DFT results

With BEEF-vdW, we obtain for a neutral Ti-on-Mo antisite defect in trigonal Ti3MoAl2 (P-3m1) (54 atoms per supercell, pure elements as reference) (remark: doubtful: it includes the strain energy of another functional's geometry) a formation enthalpy of 0.78 eV.
Calculations on the neutral Se vacancy (next to 2 Cr and 1 Se) in monoclinic CrAuSe4 (P2/m) (24 atoms per supercell, pure elements as reference) with r²SCAN yield a formation enthalpy of 1.34 eV.